First-principles data

1. Mo6PtAl (P-4m2): DFT-r2SCAN a 4.966 Å, c lattice constant 9.948 Å
2. ordered TaWS3.5Te0.5 (P1), neutral V_Ta defect (6-fold site), 24-atom cell, from the pure elements: r2SCAN+D3(BJ) formation energy E_f 6.47 eV
3. Sr2IrPt3Al4 (C222), Zn_Pt defect (4-fold site), 1 in 9: DFT-PBEsol average DOS within approximately ±0.4 eV of the Fermi level 0.506 states/eV per atom
4. IrCo4Pt (P-3m1), (10-10) slab, 4.5 Å film: DFT-r2SCAN work function Φ 4.74 eV
5. V5W2Cr (I4/mmm), (100) slab, 4.2 Å film: DFT-r2SCAN (remark: doubtful) average DOS within approximately ±0.2 eV of the Fermi level 1.548 states/eV per atom
6. NaCl-type CdSe, Ag_Cd defect, 1 in 16: DFT-PBEsol substitutional energy 1.17 eV
7. CaAuGa6 (P4/mmm): optPBE-vdW average DOS within approximately ±0.4 eV of the Fermi level 0.295 states/eV per atom
8. Sb2S2Te (R-3m), isolated sheet, 2 layers: rMS-RPBEl ionization potential (IP) 5.70 eV
9. YScInAl (F-43m), (110) slab, 10.0 Å film: rev-vdW-DF2 average DOS within approximately ±0.2 eV of the Fermi level 0.714 states/eV per atom
10. Ag3PS4 (Pmn21), In substituting for Ag (site 1 of 2), 1 in 12: DFT-HSE06 (remark: doubtful: it includes the strain energy of another functional's geometry) substitutional energy 0.10 eV
11. Ru2RhPt (P4mm), neutral V_Ru defect (next to 4 Rh and 8 Ru), 32-atom cell, from the pure elements: vdW-DF-cx (remark: doubtful: it includes the strain energy of another functional's geometry) formation energy E_f 3.04 eV
12. Fr5HF4 (I4/m), (001) slab, 12.3 Å film: HISS computed E_gap 3.58 eV
13. Sr2PdIn2Sn4 (I4/mmm), Ba_Sr defect, 1 in 8: rev-vdW-DF2 substitutional energy -0.30 eV
14. Pb3O4 (P4_2/mbc), Fe_Pb defect (3-fold site), 1 in 12: r2SCAN+rVV10 substitutional energy 0.59 eV
15. TiMnCoGe (F-43m), (110) slab, 6.1 Å film: DFT-PBEsol mean NN distance 2.428 Å, separation of the film's two opposite outermost atomic planes 4.269 Å, minimum atomic pair distance r_min 2.360 Å
16. MgB2F8 (C2/m), isolated sheet, 1 layer: DFT-r2SCAN (remark: doubtful: it includes the strain energy of another functional's geometry) heat of formation -3.28 eV per atom
17. Ca3AuIn3Ge2 (P-62m): DFT-PBEsol wavenumber of the lowest-lying optical phonon at the Brillouin zone centre (negative if imaginary) 73.35 1/cm
18. frankdicksonite (BaF2), (110) slab, 10.9 Å film: r2SCAN+rVV10 electron affinity (EA) 0.40 eV
19. Mg5Pd (P31m), Ni substituting for Pd, 1 in 12: DFT-r2SCAN substitutional energy 1.62 eV
20. Ti3Rh2Pd (P4/mmm), (110) slab, 8.2 Å film: DFT-PBEsol work function Φ 4.27 eV
21. CrGeO4 (I4_1md): PBEsol+DMFT maximum dynamically screened moment of a d shell in the paramagnetic state 1.998 μB, maximum instantaneous local moment of a d shell 2.364 μB
22. ScZrZn2 (Cmcm): DFT (LDA) average DOS within approximately ±0.2 eV of the Fermi level 0.896 states/eV per atom
23. Rh2Pt3 (I4/mmm), (110) slab, 5.8 Å film: BEEF-vdW work function Φ 5.58 eV
24. MnFe4PdNi4 (P4mm), Pt_Fe defect (site 2 of 4), 25% Pt: DFT-PBEsol average DOS within approximately ±0.4 eV of the Fermi level 1.090 states/eV per atom, electron spin polarization in an energy window around EF -30.94 %, maximum local spin moment 3.326 μB